O-modified Al(111) (21.8 O nm⁻² added to the bare surface), recoil ejection of AlO from the surface, single trajectory, E_recoil = 15.28 eV, whole-group kick of AlO (shared ligands counted) outward along the normal, 4 Al-Al + 3 Al-O + 2 O-Al anchoring bonds, Al depth 0.66 Å below the highest atom, 0.83 nm² cell at 0 K by r2SCAN molecular dynamics → Δz(AlO, t = 6.63 fs) 0.540 Å, Δz(AlO, t = 13.69 fs) 1.07 Å, Δz(AlO, t = 20.09 fs) 1.50 Å, Δz(AlO, t = 28.7 fs) 2.01 Å, Δz(AlO, t = 39.49 fs) 2.55 Å, Δz(AlO, t = 50.92 fs) 3.01 Å